We ran DFT (PBE) on Zr2HfN3(1 1 0) surface in I4/mmm (film thickness 9.2 Å) and found that its surface energy is 1.45 J/m2.
We ran MACE-MPA-0 (machine-learned potential) on the (11-20) surface of CuPt-ordered GaAlAs2 in R3m (16.0 Å film) and found that its surface energy is 0.62 J/m2.
When AlGaPSb(11-20) surface in R3m (film thickness 4.1 Å) is calculated with DFT (PBE), the surface energy is 0.42 J/m2.
We ran DFT (PBEsol) on a (1 1 0) slab of Al (aluminum) (film thickness 14.2 Å) and found that its surface energy is 1.15 J/m2. Measurements on Al (Fm-3m) find a mean surface energy of 1.14 J/m² (at 23-32% of melting temperature, possibly oxidized surface, void annealing).